Calculated properties

Task: estimate the rev-vdW-DF2 result for in-plane N_Se + V_Se pair in a suspended 2H-WSe$_2$ monolayer (remark: such values missed their lab check).
Answer: donor level (+/0) above E$_v$ -0.25 eV, donor ionization energy (+/0) 1.85 eV, (+1/0) transition level referenced to vacuum -5.57 eV, acceptor ionization energy (0/-) 0.57 eV, acceptor level (0/-) below E$_c$ 1.03 eV and (0/-1) transition level referenced to vacuum -4.74 eV

Task: estimate the G₀W₀@r²SCAN + r²SCAN relaxation energies result for Si incorporated on the O sublattice in zirconia (space group Pca2$_1$) (at the 4a Wyckoff position with 3 Zr + 1 O neighbours, average distance 2.23 Å) (remark: the host's gap may be too narrow; not converged with the cell's size; not checked against measurements).
Answer: transition level (4+/2+) above E$_v$ 3.46 eV and transition level (0/2-) above E$_v$ 4.55 eV

Q: What does DFT-r2SCAN give for an added Ru atom in a-SiCN:H (H content 21 at.%) (average of the lowest-energy sites of the cells) (remark: not checked against measurements; the glass is a bond-switching model; the guest binds to a flaw of the glass in some cells; charge or spin leaves the guest in some cells; inside a band)?
A: The transition level (4+/3+) above E$_v$ is -1.38 eV and the double donor level (2+/+) above E$_v$ is -0.23 eV.

Task: estimate the DD-r²SCAN result for F at a substitutional site in cubic diamond (carbon) (lowest formation energy configuration for each q).
Answer: acceptor ionization energy (0/-) 3.80 eV, linear pressure coefficient of ε(0/-1) − E$_{VBM}$ 2 meV/GPa and d[E$_C$ − ε(0/-1)]/dP 4 meV/GPa